First-principles data

PBEsol on rescaled r²SCAN geometries gives a free-standing 1.24 nm thick (100) film of CoSi2 in Fm-3m (9 atomic layers, both faces Si-terminated, with 7.1 N atoms/nm² adsorbed in an ordered layer on the top face) (remark: this method missed its lab check on elements' work functions) a (Φ<sub>top</sub> + Φ<sub>bottom</sub>)/2 of 4.92 eV.
r²SCAN+rVV10 predicts that single Bi atom on a freestanding 1L graphene sheet with no defects (initial adsorption site, periodic layer of 72 atoms per supercell) has an adatom-side work function of 4.33 eV.
rev-vdW-DF2 gives OH adlayer on the Ni-terminated δ-Ni<sub>2</sub>Si(100) surface (lattice parameters b < a < c) (A = 1.05 nm²) a Φ at 1.0 adsorbates per nm² of 4.76 eV, a mean atoms-in-molecules (Bader) net charge per adsorbate at 1.0 per square nanometre of -0.74 e, a Φ at 3.8 adsorbates per nm² of 4.33 eV, a mean atoms-in-molecules (Bader) net charge per adsorbate at 3.8 per square nanometre of -0.74 e, a Φ at 5.7 adsorbates per nm² of 4.15 eV and a mean atoms-in-molecules (Bader) net charge per adsorbate at 5.7 per square nanometre of -0.74 e.
r²SCAN+rVV10 predicts that an inhibitor layer of 2,2,6,6-tetramethyl-3,5-heptanedione (enol) (bound by Hthd → C11H19O2* + ½ H2) on bare Mo(110) (1.54 nm² cell, 0.7 molecules per nm²) has an E<sub>vac</sub> − E<sub>F</sub> of 3.76 eV.